MgZnO$_2$ (No. 26), substitutional tin impurity at the zinc site (SnZn), ordered alloy by r²SCAN with HSE06 band edges (remark: an unsure finite-size correction; the host's gap may be too narrow) -> transition level ε(+1/+2) measured from the VBM 2.69 eV, transition level ε(+1/+2) measured down from the CBM 1.17 eV
near-interface oxygen vacancy in the a-Al$_2$O$_3$/ZnO(11-20) stack, 3.8 Å into the ZnO from interface 1, site bonded to 4 Zn by HSE06 (remark: one site in one model; a metastable level; this method missed its lab check; includes rebonding) -> ε$_{vert}$(+1→0) − E$_{VBM}$(ZnO) 2.60 eV, lattice relaxation energy following the vertical +1 → 0 transition 1.22 eV, ε$_{vert}$(0→+1) − E$_{VBM}$(ZnO) 0.16 eV, lattice relaxation energy following the vertical 0 → +1 transition 1.22 eV, ΔQ (+1/0) 6.0 amu^½ Å
α-quartz silica (No. 154), hafnium-fluorine pair (HfSi–FO), M$_{tot}$ = 0 μ_B at q = +1, M$_{tot}$ = 1 μ_B at q = 0, metastable state at q = +1 by HISS (remark: it has rearranged away from the named sites; one charge is never the lowest (negative U)) -> ΔQ (+1/0) 6.72 amu^½ Å, ΔR$_{max}$ between charge states +1 and 0 0.81 Å
zirconium (No. 194), Zr-site Ti at an ⟨a⟩ edge dislocation of the prismatic slip system, b = 1/3⟨11-20⟩, line direction [0001], slip plane (1-100), one defect per 10.2 Å of dislocation line by PBEsol -> shortest bond length of Ti at the dislocation core 2.87 Å, q_Löwdin(Ti) at the dislocation core 0.35 e, distance of the lowest-energy site from the dislocation core centre 1.8 Å, percentage excess in Voronoi volume at its preferred site in the pristine core -4.2 %
bare (0001)-oriented rhenium surface, ordered monolayer of the carboxylic acid C7H6O2 (R-COOH → RCOO* + ½ H2, R = phenyl), surface density 3.81 molecules per nm², 2 in each cell by r²SCAN+rVV10 on rev-vdW-DF2 geometries (remark: not checked against measurements; a ring has leant over, and binds through its carbons) -> monolayer formation energy per molecule from the uncoated substrate and the vapor (negative values favorable) -2.22 eV
dangling bond of N3≡Ga• type near the SiO$_2$ interface with both polar faces of Al$_{0.25}$Ga$_{0.75}$N, 0.6 Å into the Al0.25Ga0.75N from interface 1, the metal face, (0001), of Al0.25Ga0.75N against SiO2, total charge 0, reaction: among the atoms of Ga• + H2O, a step that breaks Ga-O and O-H and forms Al-O, Ga-H, Ga-O and Ga-O by HSE06 (remark: one path at one site in one model; an end point may not be fully relaxed; may include a change elsewhere in the stack; the end is hardly a minimum; the products have a lower arrangement; not checked against measurements) -> energy of the reaction-path end point relative to the neutral dangling bond and H$_2$O at infinite separation 0.48 eV
AlN(0001) with a 3:4 ratio of adsorbed F to top-layer Al, surface Al atom (bonded to F and 3 N; 1.7 Å below the adsorbate-free surface's top heavy atom; one of 2 alike) beside reacted HBr (split into Br (on Al) and H (on F)), 1.00 nm⁻² coverage by r²SCAN ΔSCF on r²SCAN+rVV10 geometries (remark: its lab check passed, but had no case like this; the slab has an unscreened polarization field; the slab's own field lowers the top's lines by roughly 0.55 eV against the substrate's; its calibration, in a metal, may not carry over; other products may be lower) -> E$_B$(Al 2p3/2) (adsorbate-free surface E$_{vac}$ = 0, calibrated to one experimental line) 79.78 eV
aqueous F⁻-assisted H$_2$O$_2$ oxidation of the Si-Si bond of SiHF$_2$-SiH$_3$, a cluster model for silicon, multi-step oxidation pathway, 3 extra explicit waters, 1 mol L⁻¹ pre-associated etchant by LC-ωPBE-D3(BJ)/SMD//B3LYP-D4 (remark: this method missed its lab check; no saddle was found, so a constrained structure stands in for it) -> first transition-state free energy referenced to the reactants at infinite separation (silicon–oxygen bond formation, 25 °C) 16.9 kJ/mol
Al(111) with no preadsorbed species, band of the antisymmetric C-H stretch of CH3 bonded to N (the higher in wavenumber of 2 such; 10 modes per cell) at the reacting site after the step Hf(NMe2)4 → Hf(NMe2)3* + NMe2*, in-plane cell area of 1.1 nm² by rev-vdW-DF2 (remark: such values missed their lab check in r2SCAN+rVV10; the product may have lower forms) -> intensity-weighted average harmonic wavenumber 2945 1/cm
amorphous In-Ga-O with In:Ga = 3:1, O atom (bonded to 3 In; 2.80 Å from the defect) at interstitial H (charge -1; as H on metal; nearest metals In at 1.8 Å, In at 1.9 Å, Ga at 2.8 Å, In at 3.1 Å and In at 3.4 Å) by HSE06 on r²SCAN geometries (remark: such values missed their lab check; a learned potential made the glass; usually not the lowest form at this charge) -> C_Q (e²qQ/h) of ¹⁷O 6.70 MHz
the reaction SiH2I2* → SiH2I* + I* on Ru/Si-terminated CsCl-type RuSi(110) precovered with 7.2 Cl per nm², 0.97 nm² cell by RPBE//rev-vdW-DF2 (remark: the surface itself rearranges; any barrier to entering the layer is left out; only an estimate, as no saddle converged) -> TS energy vs. gas-phase reactant 1.57 eV
C$_2$H$_5$* on CH$_2$CHCH$_2$-precovered Ir(111), 2.9 CH$_2$CHCH$_2$ nm⁻², in-plane cell area 1.03 nm² by r²SCAN+rVV10//rev-vdW-DF2 (remark: the same calculation in rev-vdW-DF2 missed its lab check on clean surfaces) -> formation energy referenced to gas-phase CH$_4$ and H$_2$ 0.98 eV, change in adsorption energy relative to the clean surface (positive = weaker binding) 0.20 eV